Computed values

* SnHfS4 in P2/m: PBEsol0 calculated direct gap Eg,dir 2.221 eV
* AgIr8 in I4/mmm: DFT (LDA) density of states N(E) averaged over approximately EF ± 0.2 eV 1.175 states/eV per atom
* Al2Mn in P4/mmm: PET-OMat-S (machine-learned potential) elastic stiffness constant C44 65.21 GPa, ν (Hill average) 0.210, longitudinal sound velocity vl (polycrystalline) 7.043 km/s, transverse acoustic velocity vT in polycrystalline form 4.265 km/s, θD from the mean sound velocity 556.9 K
* ZrHfN2 in C2/m, ε_biax = +0.5% in the (001) plane: PET-OMAD-S (machine-learned potential) strain energy per atom 0.819 meV/atom, avg. in-plane stress (+ = tension) 2.241 GPa
* CoMnSi in P-62m: PBEsol+DMFT calculated band gap 0.00 eV
* Al11Ti5 in P4mm: hybrid DFT (HSE06) calculated band gap 0.00 eV
* Ga2CdCoSr in P4/mmm: optB88-vdW+SOC density of states N(E) averaged over approximately EF ± 0.2 eV 0.726 states/eV per atom
* ZnCu2CdSc4 in R-3m, ε_biax = -1.5% in the (0001) plane: hybrid DFT (HSE06) calculated band gap 0.00 eV
* LiNa2AsSe4 in I-4: TASK strong-absorption edge at α = 10 × 10⁴ cm⁻¹ 2.986 eV, R(589 nm) 15.52 %, refractive index n (λ = 589 nm) 2.300, extinction coefficient at 589 nm 0.018, refractive index n (λ = 193 nm) 1.885, extinction coefficient at 193 nm 1.442
* Chevrel-phase Mo3S4: AM05 calculated band gap 0.00 eV [lab value: band gap = 0 eV (Mo6PbS8 type, a metal, no gap)]
* In2CaSiO6 in Cc, ε_biax = -2.4% in the (001) plane: DFT (PBEsol) strain energy per atom 7.819 meV/atom, avg. in-plane stress (+ = tension) -3.964 GPa
* InAuSr in Pnma, ε_biax = +1.5% in the (001) plane: r²SCAN+SOC calculated band gap 0.00 eV